Within PBEsol, Cu1 Ni1 Rh1 (space group Imm2) is found to have a formation energy from the elements of 0.09 eV atom⁻¹.
As1 Cd2 Cl1 (space group P3m1) was studied in PBE, where its formation energy from the elements equals -0.43 eV atom⁻¹.
Within r2SCAN+rVV10, Pd1 Pt1 Te2 (space group P2_1/m) (remark: doubtful: it includes the strain energy of another functional's geometry) is found to have a formation energy from the elements of -0.33 eV atom⁻¹.
Within TPSS, Ba2 O6 Ru1 Ti1 (space group P4/mmm) (remark: doubtful: it includes the strain energy of another functional's geometry) is found to have a formation energy from the elements of -2.48 eV atom⁻¹.
Gd1 Ge2 La1 Sn2 (space group I-4m2) ((1,1) superlattice) was studied in MACE-MPA-0 (machine-learned potential), where its formation energy from the elements equals -0.51 eV atom⁻¹.
Co1 Pd3 Se2 Te2 (space group P3m1) was studied in r2SCAN, where its formation energy from the elements equals -0.23 eV atom⁻¹.
Ge1 Si1 W1 (space group I4mm) was studied in r2SCAN+rVV10 (remark: doubtful: it includes the strain energy of another functional's geometry), where its formation energy from the elements equals -0.10 eV atom⁻¹.
Ag2 Au2 Pt1 (space group P2/c) ((2,2) superlattice) was studied in PET-OMat-S (machine-learned potential), where its formation energy from the elements equals -0.05 eV atom⁻¹.
Nb1 S2 Se2 W1 (space group P3m1) ((2,2) superlattice) was studied in LDA (remark: doubtful: it includes the strain energy of another functional's geometry), where its formation energy from the elements equals -0.93 eV atom⁻¹.
Within optB88-vdW, yttrium orthoniobate (YNbO4) (space group I-4m2) (remark: doubtful: it includes the strain energy of another functional's geometry) is found to have a formation energy from the elements of -3.39 eV atom⁻¹.
Within PBEsol, Se1 Te1 Ti1 (space group P3m1) is found to have a formation energy from the elements of -0.94 eV atom⁻¹.
NiWNb2Mo4 (space group P4/mmm) (1 + 1 superlattice) was studied in r2SCAN (remark: doubtful: it includes the strain energy of another functional's geometry), where its formation energy from the elements equals 0.10 eV atom⁻¹.
As2 Co2 Sr1 (space group I4/mmm) was studied in MACE-MPA-0 (machine-learned potential), where its formation energy from the elements equals -0.62 eV atom⁻¹.
V2CP MAX phase was studied in PET-OMAD-S (machine-learned potential), where its formation energy from the elements equals -0.80 eV atom⁻¹.
LaBiTe2F2 (space group P3m1) (1 + 1 superlattice) was studied in rSCAN, where its formation energy from the elements equals -2.01 eV atom⁻¹.
Within LDA, Li6O2BrCl (space group P4/mmm) (1 + 1 superlattice) (remark: doubtful: it includes the strain energy of another functional's geometry) is found to have a formation energy from the elements of -2.01 eV atom⁻¹.
Ge2 Ni1 Pt1 (space group Pmn2_1) was studied in r2SCAN+rVV10 (remark: doubtful: it includes the strain energy of another functional's geometry), where its formation energy from the elements equals -0.38 eV atom⁻¹.
Within PET-OMat-S (machine-learned potential), ordered Ti2PI0.5Br0.5 (space group P-6m2) ((1,1) superlattice) is found to have a formation energy from the elements of -0.78 eV atom⁻¹.
Within PET-OMat-S (machine-learned potential), ordered Hf0.25Zr0.25Ti0.5Si (space group Pm) ((1,1) superlattice) is found to have a formation energy from the elements of -0.80 eV atom⁻¹.
ordered In0.5Ga0.5AlO3 (space group Pm) ((2,2) superlattice) was studied in r2SCAN (remark: doubtful: it includes the strain energy of another functional's geometry), where its formation energy from the elements equals -2.56 eV atom⁻¹.
Within PBE, a nanosheet of Hf1 Se1 Te1 (remark: doubtful: it includes the strain energy of another functional's geometry) is found to have a formation energy from the elements of -1.08 eV atom⁻¹.
Within LDA, Nb2 Re1 (space group Fmmm) (remark: doubtful: it includes the strain energy of another functional's geometry) is found to have a formation energy from the elements of -0.11 eV atom⁻¹.
Within PBEsol, Hf2 N6 Nb1 V1 Zr2 (space group P3m1) ((1,1) superlattice) (remark: not the ground state; doubtful: it includes the strain energy of another functional's geometry) is found to have a formation energy from the elements of -1.69 eV atom⁻¹.
Hg1 Mg2 Pb1 Se4 (space group P3m1) ((1,1) superlattice) was studied in PET-OMAD-S (machine-learned potential), where its formation energy from the elements equals -0.70 eV atom⁻¹.
Within PBE, ordered ScTa0.5Nb0.5O4 (space group Cmmm) ((2,2) superlattice) is found to have a formation energy from the elements of -3.08 eV atom⁻¹.
FeCo2Ni (space group P4/mmm) was studied in LDA, where its formation energy from the elements equals 0.00 eV atom⁻¹.
Within PBE, Au1 Ir1 Nb6 (space group Pm-3) ((1,1) superlattice) is found to have a formation energy from the elements of -0.28 eV atom⁻¹.
Within r2SCAN, BaSrTaSnO6 (space group P4/mmm) (2 + 2 superlattice) is found to have a formation energy from the elements of -2.81 eV atom⁻¹.
Within LDA, Ruddlesden–Popper Li2SrNb2O7 (space group I4/mmm) is found to have a formation energy from the elements of -2.96 eV atom⁻¹.
Au2 Cu1 In3 Pd1 Sn1 (space group Pmm2) ((3,3) superlattice) was studied in PBE, where its formation energy from the elements equals -0.21 eV atom⁻¹.
Al1 Cu2 Ir1 Mo2 Ni2 (space group Pmmm) ((2,2) superlattice) was studied in PET-OMat-S (machine-learned potential), where its formation energy from the elements equals 0.03 eV atom⁻¹.
Within PET-OMat-S (machine-learned potential), antiperovskite Mn3GaC (space group Pm-3m) is found to have a formation energy from the elements of -0.18 eV atom⁻¹.